First-principles data

We ran r²SCAN on Zr at the Σ5 (001) twist GB in fcc Cu (area per solute atom of 0.64 nm²) (remark: this method missed its lab check) and found that its segregation energy from a substitutional site in bulk Cu (negative if bound) (most stable site) is -0.86 eV.